Calculated properties

r2SCAN+rVV10 with HSE06 band edges gives the cubic AlAs(110)/α-Ge₃N₄(10-10) heterojunction a valence band step from Ge₃N₄ to AlAs of 1.15 eV and a conduction band step from Ge₃N₄ to AlAs of -0.69 eV.